Simulation summary

| formula | space group | system | theory | remark | Seebeck coefficient at 900 K and a carrier concentration of 1e+18 cm⁻³ [μV K⁻¹] | Seebeck coefficient at 900 K and a carrier concentration of 1e+19 cm⁻³ [μV K⁻¹] | Seebeck coefficient at 900 K and a carrier concentration of 1e+20 cm⁻³ [μV K⁻¹] | Seebeck coefficient at 900 K and a carrier concentration of 1e+21 cm⁻³ [μV K⁻¹] |
|---|---|---|---|---|---|---|---|---|
| Ba$_{3}$Ga$_{2}$HfO$_{8}$ | P-3m1 | electron transport | r2SCAN+SOC | - | -534 | -338 | -158 | -88 |
| ZrPdSi | Pnma | electrons | r2SCAN+SOC | The undoped crystal's own electrons and holes change the coefficient by 10 μV/K or more up to 10²⁰ per cm³ at 300 K, up to 10²¹ at 600 K and up to 10²¹ at 900 K, and the second set's often at heavier doping and lower temperature too. Those values hang on the overlap, and on giving electrons and holes the same relaxation time. HSE06 gives these bands no gap | -17 | -18 | -26 | -78 |